PtSn2 (P21/c), (010) surface, 9.9 Å film by r2SCAN+SOC (remark: doubtful) => electronic density of states near the Fermi level (within about 0.2 eV) 0.453 states/eV per atom
RuIr2Co2 (R-3m), (10-11) surface, 9.1 Å film by r2SCAN+rVV10 => electronic density of states near the Fermi level (within about 0.2 eV) 1.110 states/eV per atom, electron spin polarization in an energy window around EF -17.11 %, largest local magnetic moment (spin contribution) 2.177 μ_B
Sr2Cu2Zn (Immm), (100) surface, 8.5 Å film by r2SCAN+SOC => electronic density of states near the Fermi level (within about 0.2 eV) 0.616 states/eV per atom
MgRhSi₂(010) (Cmcm), 8.9 Å thin film by HSE06 => electronic density of states near the Fermi level (within about 0.2 eV) 0.269 states/eV per atom
PuGe₃(111) (Pm3̄m), 4.8 Å thin film by PBEsol+SOC (remark: not the ground state; doubtful) => electronic density of states near the Fermi level (within about 0.2 eV) 1.846 states/eV per atom
ZrAuIn(112̄0) (P6₃mc), 11.4 Å thin film by TM => electronic density of states near the Fermi level (within about 0.2 eV) 0.857 states/eV per atom
PdAg₄Sn(010) (C2/m), 4.3 Å thin film by PBEsol (remark: doubtful) => electronic density of states near the Fermi level (within about 0.2 eV) 0.210 states/eV per atom
BaNiGa₂(112̄0) (R3̄m), 10.4 Å thin film by r²SCAN (remark: doubtful) => electronic density of states near the Fermi level (within about 0.2 eV) 0.848 states/eV per atom
Mg₃Y₃AuCu₂(101̄0) (P6̄2m), 12.8 Å thin film by PBEsol => electronic density of states near the Fermi level (within about 0.2 eV) 0.895 states/eV per atom
AuSn₄, film, in (010) orientation,, thickness ≈ 12 Å, Ge substituted for the outermost Sn by LDA (remark: doubtful) => electronic density of states near the Fermi level (within about 0.2 eV) 0.439 states/eV per atom
Hf₄AuGaN₂(112̄0) (P6̄m2), 8.0 Å thin film by r²SCAN (remark: doubtful: the k-mesh, or the interpolation on it, may be too coarse) => electronic density of states near the Fermi level (within about 0.2 eV) 0.555 states/eV per atom
TaMo6 (R-3m), (10-11) surface, 7.6 Å film by LDA => electronic density of states near the Fermi level (within about 0.2 eV) 0.949 states/eV per atom
Ba₂YS₃(112̄0) (P3̄m1), 12.5 Å thin film by PBEsol => electronic density of states near the Fermi level (within about 0.2 eV) 0.387 states/eV per atom
InBiO₂(101̄0) (P6₃/mmc), 8.7 Å thin film by HISS => electronic density of states near the Fermi level (within about 0.2 eV) 0.114 states/eV per atom
MoNiSi(100) (Pnma), 11.9 Å thin film by r²SCAN => electronic density of states near the Fermi level (within about 0.2 eV) 0.617 states/eV per atom
LuCuCoP₂(100) (I4̄m2), 7.5 Å thin film by r²SCAN => electronic density of states near the Fermi level (within about 0.2 eV) 0.475 states/eV per atom